Computed values

Hf1 Pt4 Rh1 (C2/m) was studied in r²SCAN, where its field gradient Vzz (Hf) equals 6.57 ×10²¹ V/m², its quadrupole coupling size (Hf) equals 536 MHz and its highest NQR line (Hf) equals 108 MHz. CuVO4 (Imma) (at 600 K) was studied in r2SCAN+rVV10, where its frequency below which heat is carried (50%) equals 127 cm-1 and its frequency below which heat is carried (90%) equals 404 cm-1. Within r²SCAN, O24 P6 Sn3 W1 (R3) (300 K) is found to have a frequency below which heat is carried (90%) of 214 cm-1. Within r2SCAN + SOC, FeTiSbO6 (P-31c) is found to have an orbital moments (spins along c, Fe) of 0.014 μB and an orbital moments (spins along [1 −1 0], Fe) of 0.016 μB. Within HSE06 + SOC, Fe1 P1 S1 (P2₁/c) is found to have a undoped carriers of each sign (600 K) of 1.7e+15 per cm³ and a undoped carriers of each sign (900 K) of 1.9e+17 per cm³. Ta on the Li site (TaLi) in Li7 O6 Ta1 (R3) (3a (0, 0, 0), allowed μi giving the lowest defect ΔHf) was studied in r2SCAN with HSE06 band edges, where its formation energy with Fermi level in mid gap equals 0.95 eV. Within r²SCAN, Au2 La1 Si4 Y2 Zn2 (Immm) is found to have a field gradient's asymmetry (La) of 0.18. Interstitial Si in bixbyite In2O3 (Ia-3) (in the growth that favours it most) was studied in r2SCAN with HSE06 band edges (remark: further charges may be stable), where its formation energy with Fermi level in mid gap equals -1.42 eV. Within r2SCAN with HSE06 band edges, a Mg substitutional on In (MgIn) in Ag2 In1 O4 Sc1 (P-3m1) (equilibrated with the crystal's decomposition phases) (remark: further charges may be stable) is found to have a formation energy with Fermi level in mid gap of 0.46 eV. Within r2SCAN + SOC, electrons in β-As2Te3 (R-3m) (remark: The undoped crystal's own electrons and holes change the coefficient by 10 μV/K or more up to 10¹⁸ per cm³ at 300 K, up to 10¹⁹ at 600 K and up to 10²⁰ at 900 K, and the second set's often at heavier doping and lower temperature too. Those values hang on the gap, and on giving electrons and holes the same relaxation time. r2SCAN usually makes a gap too narrow. HSE06 gives these bands a gap of 0.38 eV) is found to have a highest power factor over relaxation time (300 K) of 19 ×10¹⁰ W/(m K² s). A vacancy on the O sublattice (VO) in double perovskite Ba₂DySbO₆ was studied in DD-RSH-CAM (remark: further charges may be stable; 4f levels left out), where its transition level above valence band (+2/0) equals 3.73 eV and its transition level below conduction band (+2/0) equals 3.34 eV. A vacancy on the S sublattice (VS) in In1 S1 Sb1 (C2/m) was studied in DD-RSH-CAM (remark: further charges may be stable), where its transition level above valence band (0/-2) equals 1.34 eV and its transition level below conduction band (0/-2) equals 0.18 eV.